Calculated properties

Crystal & Space group & Functional & Remark & Formation energy [eV per atom] \\
\hline
Sr2Zn2In2Al3Ga & C2 & r2SCAN meta-GGA & - & -0.3 \\
orthorhombic CaYSi2 & Amm2 & r2SCAN meta-GGA & - & -0.7 \\
Sc6Si2Te3Se & C2 & r2SCAN meta-GGA & - & -1.3 \\
orthorhombic SrCaAu2P2 & Imm2 & r2SCAN meta-GGA & - & -1.0 \\
tetragonal LaTi2Ge4 & I4/mmm & SCAN & doubtful: it includes the strain energy of another functional's geometry & -0.6 \\
monoclinic AgAlSSe & Pm & HSE06+D3(BJ) & - & -0.6 \\
Ga5PAsSb3 & R3m & r2SCAN+D4 & doubtful: it includes the strain energy of another functional's geometry & -0.3 \\
hR24-WB3 & R-3m & r2SCAN+SOC & - & -0.3 \\
tetragonal TiTaHfAl5 & P4/mmm & r2SCAN-L & - & -0.4 \\
tetragonal RaAuSeF & P4/nmm & HSE06 hybrid DFT & - & -2.0 \\
tetragonal VGe2W3 & P4/mmm & DFT (PBEsol) & - & 0.2 \\
Al4NP2Bi & Pmm2 & PET-OMAD-S (machine-learned potential) & - & -0.4 \\
orthorhombic WRh & Pmma & SCAN+rVV10 & doubtful: it includes the strain energy of another functional's geometry & -0.2 \\
monoclinic In4Al3P6Sb & Cm & HSE06 hybrid DFT & - & -0.4 \\
hexagonal ordered W0.6Mo0.4C & P-6m2 & r2SCAN meta-GGA & - & -0.2 \\
orthorhombic ordered W1.5Mo0.5Ru & Cmmm & revTPSS & doubtful: it includes the strain energy of another functional's geometry & 0.2 \\